Calculated properties

Task: estimate the rev-vdW-DF2 result for NH$_{3}$-covered Mo(110) (cell cross-section 1.12 nm^2).
Answer: WF at 7.1 per nm² 2.36 eV and mean Bader charge per adsorbate at 7.1 per nm² -0.10 e

Q: What does rev-vdW-DF2 give for SiH-covered Si-terminated Mo$_{5}$Si$_{3}$(110) (cell cross-section 1.01 nm^2) (remark: lies above a mixture of thinner and denser layers in rev-vdW-DF2)?
A: The WF at 4.0 per nm² is 4.67 eV and the mean Bader charge per adsorbate at 4.0 per nm² is -0.03 e.

Q: What does rev-vdW-DF2//r²SCAN+rVV10 give for initially bare Al(100), after adsorbing 18.9 F per nm² (1.27 nm² cell) (remark: a rebuilt layer, which a real surface needn't reach; r2SCAN+rVV10 missed its lab check on level shifts)?
A: The E$_{vac}$ − E$_{F}$ is 4.88 eV and the ΔΦ relative to the unmodified surface is 0.44 eV.

Task: estimate the RPBE on rescaled r²SCAN geometries result for a free-standing 1.24 nm thick (111) film of NiSi2 [Fm-3m] (12 atomic layers, both faces Si-terminated and cut 0.78 Å above the next Ni layer, with 8 Cl atoms/nm² adsorbed in an ordered layer on the top face) (remark: this method missed its lab check on elements' work functions).
Answer: work function Φ averaged over both faces 4.98 eV

Q: What does PBEsol on rescaled r²SCAN geometries give for a suspended (110)-oriented film, 1.17 nm in thickness, of cubic Nb [No. 229] (number of atomic layers N = 5) (remark: this method missed its lab check on elements' work functions)?
A: The electron work function is 4.62 eV.

Q: What does rev-vdW-DF2 give for an adlayer of NH3 on Al/Ir-terminated IrAl(110) (1.02 nm² cell) (remark: lies above a mixture of thinner and denser layers in rev-vdW-DF2)?
A: The WF at 6.8 per nm² is 2.63 eV and the mean Bader charge per adsorbate at 6.8 per nm² is -0.04 e.

Q: What does rev-vdW-DF2 give for the ethylbenzene/Ru(10$\bar{1}$5) adlayer system (1.35 nm² cell, PhEt: ethylbenzene)?
A: The WF at 0.7 per nm² is 4.27 eV, the mean Bader charge per adsorbate at 0.7 per nm² is -0.30 e, the WF at 1.5 per nm² is 3.67 eV, the mean Bader charge per adsorbate at 1.5 per nm² is -0.35 e, the WF at 2.2 per nm² is 3.60 eV and the mean Bader charge per adsorbate at 2.2 per nm² is -0.47 e.

Q: What does RPBE on rescaled r²SCAN geometries give for a free-standing 1.36 nm thick (110) film of MoSi2 [I4/mmm] (6 atomic layers) (remark: this method missed its lab check on elements' work functions)?
A: The electron work function is 4.02 eV.

Task: estimate the r²SCAN+rVV10 result for Mo on Au(111) in pseudomorphic registry (2 ML coverage).
Answer: work function, φ 4.22 eV, shortest interfacial bond length to substrate Au 2.82 Å, Bader atomic charge averaged over the first layer 0.33 e, absolute value of the Hirshfeld-projected spin moment per atom, top layer 0.00 μB and E$_{d}$ − E$_{F}$ of the surface layer -0.12 eV

Task: estimate the r²SCAN+rVV10 result for Au on Al(100) in pseudomorphic registry (3 ML coverage).
Answer: work function, φ 5.20 eV, shortest interfacial bond length to substrate Al 2.70 Å, absolute value of the Hirshfeld-projected spin moment per atom, top layer 0.00 μB and E$_{d}$ − E$_{F}$ of the surface layer -3.60 eV

Task: estimate the rev-vdW-DF2 result for an adlayer of atomic Si on Ru/Si-terminated CsCl-type RuSi(110) (cell cross-section 0.97 nm^2) (remark: lies above a mixture of thinner and denser layers in rev-vdW-DF2).
Answer: WF at 4.1 per nm² 4.96 eV, mean Bader charge per adsorbate at 4.1 per nm² 0.21 e, WF at 6.2 per nm² 4.94 eV, mean Bader charge per adsorbate at 6.2 per nm² 0.15 e, WF at 8.2 per nm² 4.81 eV and mean Bader charge per adsorbate at 8.2 per nm² 0.12 e

Task: estimate the r²SCAN result for an isolated [100] nanowire with a diameter of 1.02 nm, made of tetragonal AsNb [No. 109] (16-atom Nb$_{8}$As$_{8}$ repeat unit) (remark: this method missed its lab check on elements' work functions; partly reconstructed from the ideal cut; magnetic here, unlike the bulk, perhaps spuriously).
Answer: electron work function 4.22 eV